Calculated properties

HfH⁻ + O dissociation channel of electron attachment to an isolated Hf(O)H molecule
functional: CCSD(T)//ωB97X-D3(BJ)
remark: not checked against measurements
0 K thermochemical threshold energy: 7.42 eV

gas-phase dissociative electron attachment e⁻ + Ti(OiPr) → Ti⁻ + OiPr
functional: PBE0-D3(BJ)//ωB97X-D3(BJ)
remark: not checked against measurements; a ground state's spin is unsure
0 K thermochemical threshold energy: 3.82 eV

dissociative electron ionisation of an isolated BClI molecule giving neutral BCl, I⁺ and 2 outgoing electrons
functional: B2GP-PLYP-D3(BJ)//ωB97X-D3(BJ)
remark: not checked against measurements
0 K thermochemical threshold energy: 12.23 eV

gas-phase dissociative electron attachment e⁻ + InMe2(NH2) → InMe2⁻ + NH2
functional: ωB97M-V//ωB97X-D3(BJ)
remark: not checked against measurements
0 K thermochemical threshold energy: 2.07 eV